Computed values

Q: What does MACE-MPA-0 (machine-learned potential) give for MgZn₅Se₆ (magnesium zinc selenide) [Cm, monoclinic]?
A: The average volume per atom is 24.4 Å3/atom.

Q: What does PET-MAD-S 1.6 (machine-learned potential) give for TaNbAsP [Imm2, orthorhombic] (-3% strain applied along the [100] axis)?
A: The average volume per atom is 16.5 Å3/atom.

Task: estimate the DFT (PBE) result for the Fe-Pt-Ni compound FePtNi₂ [P-6m2, hexagonal] (+1.2% strain applied along the [1-100] axis).
Answer: average volume per atom 12.7 Å3/atom

Q: What does DFT (PBEsol) give for PdAuSn8 [C222] (-0.75% biaxial strain in the (001) plane)?
A: The average volume per atom is 24.0 Å3/atom.